Simulation summary

Compound & System & Method & Remark & Formation energy of the most stable site plus percolation barrier for migration, charge +1 [eV] \\
\hline
interstitial H in amorphous InGaZnO4 of low density (4.75 g/cm³) & mean over samples, Fermi level at the conduction band minimum, against ½H2 & r²SCAN & a learned potential made the glass; the activation energy is too high, to judge by measurements & 0.41 \\